{"compound": "a stack of monoclinic ZrO2(010) between TiN(001) electrodes with 5.5 more O per nm²", "system": "interface 2", "method": "HSE06", "remark": "one small model of the interface; this method failed its lab check", "electron barrier from the Fermi level to the oxide's CBM [eV]": 1.81}
{"compound": "stack of amorphous HfO2 and amorphous SiO2 between TiN(001) electrodes with 1.7 more O per nm²", "system": "interface 2 (with the amorphous SiO2)", "method": "LAK", "remark": "one small model of the interface; the same calculation in HSE06 failed its lab check", "electron barrier from the Fermi level to the oxide's CBM [eV]": 2.54}
{"compound": "stack of monoclinic HfO2(010) between TiN(001) electrodes", "system": "interface number 2", "method": "r2SCAN", "remark": "one small model of the interface; the same calculation in HSE06 failed its lab check", "electron barrier from the Fermi level to the oxide's CBM [eV]": 0.79}
{"compound": "a stack of monoclinic HfO2(010) between Mo(110) electrodes with 5.6 more O per nm²", "system": "interface 1", "method": "LAK", "remark": "one small model of the interface; the same calculation in HSE06 failed its lab check", "electron barrier from the Fermi level to the oxide's CBM [eV]": 1.47}
{"compound": "stack of orthorhombic Hf0.5Zr0.5O2 between W(001) electrodes", "system": "interface number 1", "method": "r2SCAN", "remark": "one small model of the interface; the same calculation in HSE06 failed its lab check", "electron barrier from the Fermi level to the oxide's CBM [eV]": 0.76}
{"compound": "amorphous ZrO₂ layer between Pt(111) electrodes", "system": "interface number 2", "method": "LAK", "remark": "one small model of the interface; run without spin; the same calculation in HSE06 failed its lab check", "electron barrier from the Fermi level to the oxide's CBM [eV]": 2.59}
{"compound": "a stack of monoclinic HfO2(010) between Pt(111) electrodes", "system": "interface 2", "method": "HSE06", "remark": "one small model of the interface; run without spin; this method failed its lab check", "electron barrier from the Fermi level to the oxide's CBM [eV]": 2.59}
{"compound": "a stack of amorphous HfO2 between Ru(0001) electrodes", "system": "interface 2", "method": "LAK", "remark": "one small model of the interface; the same calculation in HSE06 failed its lab check", "electron barrier from the Fermi level to the oxide's CBM [eV]": 2.25}
{"compound": "Ti₃AlC(001)/amorphous HfO₂/Ti₃AlC(001) MIM structure", "system": "interface number 1", "method": "r2SCAN", "remark": "one small model of the interface; the same calculation in HSE06 failed its lab check", "electron barrier from the Fermi level to the oxide's CBM [eV]": 0.91}
{"compound": "a stack of amorphous HfO2 between TaN(001) electrodes with 4.8 more O per nm²", "system": "interface 2", "method": "HSE06", "remark": "one small model of the interface; this method failed its lab check", "electron barrier from the Fermi level to the oxide's CBM [eV]": 1.51}
{"compound": "TiN(001)/a-Al₂O₃/TiN(001) stack with 5.2 × 10¹⁴ cm⁻² of additional O", "system": "interface number 2", "method": "r2SCAN", "remark": "one small model of the interface; the same calculation in HSE06 failed its lab check", "electron barrier from the Fermi level to the oxide's CBM [eV]": 1.98}
{"compound": "metal–insulator–metal stack of a-SiO₂ between W(110) electrodes, with 1.8 more O atoms per nm²", "system": "interface number 1", "method": "HSE06", "remark": "one small model of the interface; this method failed its lab check", "electron barrier from the Fermi level to the oxide's CBM [eV]": 2.82}